formula; symmetry; case; method; remark; result
orthorhombic Rh3P2; C222; Bi incorporated on the P sublattice, 1 in 12; r²SCAN+D3(BJ); -; ΔE_sub 1.78 eV
monoclinic U3Fe2Si7; P2/m; Zr incorporated on the U sublattice (next to 2 Fe and 12 Si), 1 in 6; GGA-PBEsol; -; "unit-cell parameter a 3.937 Å; unit cell dimension b 3.958 Å; lattice constant c 12.11 Å; ⟨d⟩ from the doped site to its 14 NNs 2.870 Å; volume change per atom -1.031 %"
MgNi2In; P63/mmc; -; r²SCAN; -; atomic volume 15.0 Å3/atom
tetragonal HfTa5C6; P4/mmm; neutral Hf on the Ta site (site 2 of 3), 48-atom cell; BEEF-vdW; -; DOS within ~0.4 eV of E_F 0.295 states/eV per atom
monoclinic Ba2RuO2Se2(010); C2/m; 4.0 Å film; r²SCAN+D3(BJ)-ATM; -; largest on-site spin moment 1.147 Bohr magnetons
hexagonal MgV6P4; P-6m2; C incorporated on the P sublattice (6-fold site), 1 in 12; GGA-PBEsol; -; DOS within ~0.4 eV of E_F 0.786 states/eV per atom
orthorhombic Rb2AgVSe4(100); Fddd; 5.9 Å film; r²SCAN; -; γ_surf 0.65 J/m2
ScCo4Au; F-43m; -; PBEsol+DMFT; -; "max. long-lived d moment (PM state) 0.816 Bohr magnetons; largest instantaneous d-shell magnetic moment 1.587 Bohr magnetons; quasiparticle mass renormalisation 2.435"
hexagonal Y2RuFe3(10-10); P63/mmc; 8.7 Å film; PET-OMat-S (machine-learned potential); -; γ_surf 1.22 J/m2
Ga3BN2As2; Cm; neutral As vacancy (next to 2 B and 2 Ga), 32-atom cell; HSE; -; DOS within ~0.4 eV of E_F 0.099 states/eV per atom
orthorhombic RbCa2Cl5; Immm; neutral interstitial Cu, 32-atom cell; AM05; -; "total magnetic moment per cell 1 Bohr magnetons; largest on-site spin moment 0.251 Bohr magnetons"
L12 TaRh3; -; Cd incorporated on the Ta sublattice, 1 in 8; r²SCAN; -; "unit-cell parameter a 3.870 Å; ⟨d⟩ from the doped site to its 12 NNs 2.783 Å; volume change per atom 0.517 %"
Ta2AlC MAX phase; P63/mmc; (11-20) surface, 4.6 Å film; r²SCAN; doubtful; DOS within ~0.2 eV of E_F 0.384 states/eV per atom
tetragonal ordered TiTa0.5Nb0.5Mo6; I4/mmm; -; PET-MAD-S 1.6 (machine-learned potential); -; ΔH_f -0.12 eV/atom
tetragonal Ca4MgGa3; P4/mmm; neutral Ga monovacancy (site 3 of 3), 32-atom cell; r²SCAN; -; "average outward displacement of the defect's nearest neighbors -0.009 Å; largest displacement magnitude among host-lattice atoms 0.016 Å"
Nb2W4Mo3; P-3m1; -; r²SCAN; -; ΔH_f -0.05 eV/atom